Simulation summary

We ran r2SCAN on the (10-10) surface of TiNb2C (space group P63/mmc) (5.3 Å film) and found that its density of states N(E) averaged over approximately E_F ± 0.2 eV is 0.797 states/eV per atom.
We ran HSE06 on the (100) surface of TiNb2Si2 (space group P4/mbm) (10.0 Å film) and found that its theoretical bandgap energy is 0.0 eV.